r2SCAN+rVV10 gives orthorhombic Na1 O3 Pa1(001) (space group Pnma) a surface energy σ of 1.2 J/m^2. r2SCAN+rVV10 predicts that the (20-1) surface of Cs2Cd2O3 (space group C2/m) has a surface energy σ of 0.7 J/m^2. r2SCAN+rVV10 gives the (001) surface of KHf3Pd5 (space group P4/nmm) a surface energy σ of 0.3 J/m^2. r2SCAN+rVV10 predicts that orthorhombic K1 Mg2 Pt1(010) (space group Cmcm) has a surface energy σ of 0.4 J/m^2. r²SCAN gives hexagonal In1 La1 Pd2(101̄3) (space group P6₃/mmc) a surface energy σ of 1.0 J/m^2. GGA-PBE predicts that the (311) surface of TlTe (space group Fm-3m) has a surface energy σ of 0.2 J/m^2. GGA-PBE gives orthorhombic La1 Rh1(010) (space group Cmcm) a surface energy σ of 0.7 J/m^2. r2SCAN+rVV10 gives rhombohedral Cl1 Cu1 O2 Sr2(0001) (space group R3̄m) a surface energy σ of 0.7 J/m^2.